{"compound": "Co3 Fe2 Ni1", "space_group": "C2/m, no. 12", "method": "PET-OMat-S (machine-learned potential)", "lowest optical phonon frequency at Γ (imaginary shown as negative) [cm-1]": 135.2}
{"compound": "Cu2 K1 Na1 Se2", "space_group": "P-3m1, no. 164", "method": "PET-OMat-S (machine-learned potential)", "lowest optical phonon frequency at Γ (imaginary shown as negative) [cm-1]": 45.43}